At the PET-MAD-S 1.6 (machine-learned potential) level, Mg6BeSe3Te4 (R3m) shows an elastic modulus C44 of 13.04 GPa, a Poisson's ratio (Hill) of 0.328, a polycrystalline P-wave velocity of 4.136 km s⁻¹, an aggregate shear-wave velocity VS of 2.092 km s⁻¹ and a Debye temperature ΘD from the average sound velocity of 227.6 K.
According to DFT-PBEsol, BBaO3Rb (C2/m, monoclinic) (remark: doubtful) has an orientationally averaged effective hole mass (harmonic average) of 3.923 m_e.
According to RPA@r2SCAN, Bi2CuNi (P-3m1, trigonal) has a formation energy of -0.02 eV per atom.
According to DFT (r2SCAN), NbNi5 (F-43m, cubic) has a lowest q = 0 optical phonon frequency ν_opt (minus sign if imaginary) of 103.3 cm^-1.